Calculated properties

According to r2SCAN, LiCu3O4 [Pm-3n] has a formation energy of -0.98 eV per atom.
At the r2SCAN level, CaO11V5 [P-1, No. 2] shows a formation energy of -2.69 eV per atom.
At the PBE level, CaPtAl [Pnma] shows a formation energy of -0.96 eV per atom.
At the r2SCAN+rVV10 level, As2Sb3ScU2 [I4/mmm, No. 139] shows a formation energy of -0.85 eV per atom.
According to r2SCAN+rVV10, Br6Cs3Lu [P21/c, No. 14] has a formation energy of -2.09 eV per atom.
According to r2SCAN, PtSc2Sn [P21/m, No. 11] has a formation energy of -1.04 eV per atom.
According to r2SCAN, O6RbRu2 [Fd-3m, No. 227] has a formation energy of -1.20 eV per atom.
According to r2SCAN, Hf3Ta2 [R-3m, No. 166] has a formation energy of 0.18 eV per atom.
According to PBE, OsSiTi [Ima2, No. 46] has a formation energy of -0.78 eV per atom.
According to r2SCAN+rVV10, Bi2Se2Te [P-3m1, No. 164] has a formation energy of -0.34 eV per atom. Experiment gives Bi2Se2Te (R-3m) a formation enthalpy of -128 kJ/mol.
At the PBE level, BCo [Pnma, No. 62] shows a formation energy of -0.40 eV per atom.
According to r2SCAN+rVV10, Li2PtSn [F-43m, No. 216] has a formation energy of -0.67 eV per atom.
At the r2SCAN+rVV10 level, BrCuGa2Se3 [Cm, No. 8] shows a formation energy of -0.65 eV per atom.
According to HSE06, LiDyO2 [P21/c] has a formation energy of -3.03 eV per atom.
According to PBE, Li5Cu2O7(O2)3 [P1] has a formation energy of -0.81 eV per atom.
At the r2SCAN+rVV10 level, Ra2MnO4 [Imm2] shows a formation energy of -2.59 eV per atom.